Calculated properties

Task: estimate the r2SCAN meta-GGA result for SrPt5Si3 (strontium platinum silicide) [Cmcm, orthorhombic].
Answer: 4d-projected local density of states at the Fermi level per eV per strontium atom 0.27, 5d-projected local density of states at the Fermi level per eV per platinum atom 0.26 and 3p-projected local density of states at the Fermi level per eV per silicon atom 0.30

Q: What does r2SCAN meta-GGA give for Sr3Al2Ge2 [C2/m]?
A: The 4d-projected local density of states at the Fermi level per eV per strontium atom is 0.32, the 3p-projected local density of states at the Fermi level per eV per aluminum atom is 0.36, the 4s-projected local density of states at the Fermi level per eV per germanium atom is 0.019 and the 4p-projected local density of states at the Fermi level per eV per germanium atom is 0.34.

Q: What does r2SCAN meta-GGA give for intermetallic LaSc5Zn6 [Immm, orthorhombic]?
A: The 5d-projected local density of states at the Fermi level per eV per lanthanum atom is 1.55, the 4f-projected local density of states at the Fermi level per eV per lanthanum atom is 0.11, the 3d-projected local density of states at the Fermi level per eV per scandium atom is 1.31 and the 3d-projected local density of states at the Fermi level per eV per zinc atom is 0.021.

Task: estimate the r2SCAN meta-GGA result for NdMn2Si2 (neodymium manganese silicide) [I4/mmm, tetragonal].
Answer: 5d-projected local density of states at the Fermi level per eV per neodymium atom 0.52, 3d-projected local density of states at the Fermi level per eV per manganese atom 0.89 and 3p-projected local density of states at the Fermi level per eV per silicon atom 0.24

Q: What does r2SCAN meta-GGA give for Sc6Ru5Au [Immm]?
A: The 3d-projected local density of states at the Fermi level per eV per scandium atom is 0.45, the 4d-projected local density of states at the Fermi level per eV per ruthenium atom is 0.38 and the 5d-projected local density of states at the Fermi level per eV per gold atom is 0.076.

Q: What does r2SCAN meta-GGA give for NiAs-type TiAs?
A: The 3d-projected local density of states at the Fermi level per eV per titanium atom is 1.47, the 4s-projected local density of states at the Fermi level per eV per arsenic atom is 0.003 and the 4p-projected local density of states at the Fermi level per eV per arsenic atom is 0.049.

Q: What does r2SCAN meta-GGA give for intermetallic Ca2MgAu4Zn3 [P-4m2, tetragonal]?
A: The 3d-projected local density of states at the Fermi level per eV per calcium atom is 0.44, the 5d-projected local density of states at the Fermi level per eV per gold atom is 0.053 and the 3d-projected local density of states at the Fermi level per eV per zinc atom is 0.005.

Q: What does r2SCAN meta-GGA give for Ba4SrAg2 [P21/m]?
A: The 5d-projected local density of states at the Fermi level per eV per barium atom is 1.02, the 4d-projected local density of states at the Fermi level per eV per strontium atom is 0.68 and the 4d-projected local density of states at the Fermi level per eV per silver atom is 0.026.

Q: What does r2SCAN meta-GGA give for intermetallic Mg4Pd3In8 [P-4m2, tetragonal]?
A: The 4d-projected local density of states at the Fermi level per eV per palladium atom is 0.19, the 5s-projected local density of states at the Fermi level per eV per indium atom is 0.13 and the 5p-projected local density of states at the Fermi level per eV per indium atom is 0.36.

Q: What does r2SCAN meta-GGA give for CaIr12B6 (calcium iridium boride) [R-3m, rhombohedral]?
A: The 3d-projected local density of states at the Fermi level per eV per calcium atom is 0.17, the 5d-projected local density of states at the Fermi level per eV per iridium atom is 0.91 and the 2p-projected local density of states at the Fermi level per eV per boron atom is 0.10.

Q: What does r2SCAN meta-GGA give for intermetallic Mn3Zn10 [Fmm2, orthorhombic]?
A: The 3d-projected local density of states at the Fermi level per eV per manganese atom is 0.62 and the 3d-projected local density of states at the Fermi level per eV per zinc atom is 0.007.

Task: estimate the r2SCAN meta-GGA result for Sc2MgCBi [P4/mmm].
Answer: 3d-projected local density of states at the Fermi level per eV per scandium atom 0.75, 2p-projected local density of states at the Fermi level per eV per carbon atom 0.093, 6s-projected local density of states at the Fermi level per eV per bismuth atom 0.013 and 6p-projected local density of states at the Fermi level per eV per bismuth atom 0.050